Task: estimate the DFT (PBEsol) result for Mg-site Cu (CuMg) in MgB$_2$TiO$_6$ (R$\bar{3}$, no. 148) (14.3% Cu).
Answer: net spin magnetic moment per cell 0.998 μB and largest atomic spin magnetic moment 0.638 μB

Task: estimate the DFT (PBEsol) result for a neutral C vacancy defect (VC) (next to 4 Hf and 2 Ta) in Hf$_4$TaC$_5$ (I4/m, no. 87) (30-atom cell).
Answer: average DOS within approximately ±0.4 eV of the Fermi level 0.189 states/eV per atom

Q: What does DFT-LDA give for MgCdZn$_2$Se$_4$ (Cm, no. 8)?
A: The heat of formation is -0.75 eV/atom.

Q: What does DFT (PBE) give for a neutral Ta vacancy defect (VTa) in Li$_2$TaNbO$_6$ (R3, no. 146) (40-atom cell, from the pure elements)?
A: The formation energy is 17.40 eV.

Q: What does DFT (PBEsol) give for GST124(10$\bar{1}$1) (R$\bar{3}$m, no. 166) (3.7 Å film)?
A: The average DOS within approximately ±0.2 eV of the Fermi level is 0.527 states/eV per atom.

Q: What does PET-OMAD-S (machine-learned potential) give for Sn$_3$Si$_2$Ge (I$\bar{4}$m2, no. 119)?
A: The heat of formation is 0.12 eV/atom.

Q: What does DFT (PBE) give for Heusler Ni$_2$MnIn(110) (6.4 Å film)?
A: The surface energy γ is 1.35 J/m².

Task: estimate the HSE03 result for a neutral O vacancy defect (VO) (next to 1 Ge, 1 Hf and 1 Si) in HfGe$_2$SiO$_8$ (P2, no. 3) (24-atom cell).
Answer: calculated largest E$_g$ near the Fermi energy 2.386 eV and calculated HOMO-LUMO gap 2.386 eV

Q: What does DFT (r2SCAN) give for O-site F (FO) (site 1 of 2) in sodium peroxide (P31m, no. 157) (1 in 18)?
A: The calculated largest E$_g$ near the Fermi energy is 2.142 eV and the calculated HOMO-LUMO gap is 0.497 eV.

Task: estimate the DFT (r2SCAN) result for C-site B (BC) (site 2 of 2) in Pb$_3$C$_2$Ge (P3m1, no. 156) (12.5% B).
Answer: average DOS within approximately ±0.4 eV of the Fermi level 0.174 states/eV per atom

Q: What does DFT (r2SCAN) give for InC(0001) (P6$_3$/mmc, no. 194) (7.5 Å film) (remark: doubtful: it includes the strain energy of another functional's geometry)?
A: The surface energy γ is 0.61 J/m².

Task: estimate the HSE06@PBE result for a (110) film of BP (about 10 Å thick).
Answer: valence band maximum below the vacuum level 6.02 eV